crystal, symmetry, system, theory, result
ZnMnTeO6, P-31c, -, r²SCAN+U, modulus of elasticity in shear 67 GPa; Young's modulus of elasticity 174 GPa
monoclinic Nb2TeBr3, No. 12, -, r²SCAN+D4, net magnetic moment μ 0.00 μ_B/atom
Sc2Ta3Ge4, Pnma, (111) surface, r²SCAN, specific surface energy 1.88 J/m^2
monoclinic scandium(III) molybdate, No. 15, -, r²SCAN, formation energy per atom -2.61 eV/atom